PET-OMat-S (machine-learned potential) predicts that ordered Sr0.5Ca0.5MnBi2 in #99 (uniaxial strain ∥ [100]: -2.4%) (remark: not the ground state) has an energy relative to the unstrained cell of 2.419 meV/atom and a uniaxial stress, positive in tension of -1.026 GPa.
PET-OMat-S (machine-learned potential) gives RuCoNi2Al4 in #166 (+1.6% (0001) biaxial strain, out-of-plane dimension fixed) an energy relative to the unstrained cell of 7.749 meV/atom and a mean in-plane stress, positive in tension of 6.045 GPa.
PET-MAD-S 1.6 (machine-learned potential) predicts that ordered Hf0.5Zr1.5CN in #8 (+1.5% (100) biaxial strain, out-of-plane dimension fixed) has an energy relative to the unstrained cell of 9.190 meV/atom and a mean in-plane stress, positive in tension of 7.624 GPa.
PBEsol gives InGaO3 in #8 (uniaxial ε_[001] = +1.6%, ε⊥ = 0) an energy relative to the unstrained cell of 2.510 meV/atom and a uniaxial stress, positive in tension of 4.094 GPa.
PET-MAD-S 1.6 (machine-learned potential) predicts that CuS in #131 ((001)-plane biaxial strain: +3%) has an energy relative to the unstrained cell of 10.06 meV/atom and a mean in-plane stress, positive in tension of 2.929 GPa.
PBEsol gives ordered MgGe0.5Si0.5O3 in #146 ((0001)-plane biaxial strain: -2%) (remark: doubtful) an energy relative to the unstrained cell of 12.00 meV/atom.
SevenNet-0 (machine-learned potential) predicts that ordered GeS0.5Se1.5 in #5 (+2% (100) biaxial strain, out-of-plane dimension fixed) has an energy relative to the unstrained cell of 1.897 meV/atom and a mean in-plane stress, positive in tension of 0.515 GPa.
PBEsol predicts that Al4NPAs2 in #8 ((001)-plane biaxial strain: +3%) has an energy relative to the unstrained cell of 14.09 meV/atom and a mean in-plane stress, positive in tension of 3.952 GPa.
PBE predicts that Y2Sc4AlN7 in #44 (uniaxial strain ∥ [100]: +2%) has an energy relative to the unstrained cell of 4.944 meV/atom and a uniaxial stress, positive in tension of 6.570 GPa.
LDA gives Ga3AlP2As2 in Pm (-1.6% biaxial strain in the (001) plane) an energy relative to the unstrained cell of 5.919 meV/atom and a mean in-plane stress, positive in tension of -2.890 GPa.
SevenNet-0 (machine-learned potential) gives RhCo in #164 (uniaxial strain ∥ [11-20]: -1%) an energy relative to the unstrained cell of 0.775 meV/atom and a uniaxial stress, positive in tension of -2.015 GPa.
PBE gives a 2D slab of SnSe2 (biaxial in-plane strain ε = +0.5%) an energy relative to the unstrained cell of 0.463 meV/atom and a mean in-plane stress, positive in tension of 0.359 N/m.
rev-vdW-DF2 predicts that ordered GeS0.25Se0.25Te0.5 in #6 (-3% (001) biaxial strain, out-of-plane dimension fixed) has an energy relative to the unstrained cell of 15.33 meV/atom and a mean in-plane stress, positive in tension of -3.389 GPa.
PET-OMAD-S (machine-learned potential) predicts that β-LiAl in #227 (uniaxial strain ∥ [001]: +2%) has an energy relative to the unstrained cell of 0.788 meV/atom and a uniaxial stress, positive in tension of 0.790 GPa.
GFN1-xTB (tight binding) gives CuAu-ordered Ga2AsP in P-4m2 (+2% biaxial strain in the (001) plane) an energy relative to the unstrained cell of 5.205 meV/atom and a mean in-plane stress, positive in tension of 1.768 GPa.
MEAM (force field) gives Ni in Fm-3m (-1.5% biaxial strain in the (111) plane) an energy relative to the unstrained cell of 6.750 meV/atom and a mean in-plane stress, positive in tension of -6.880 GPa.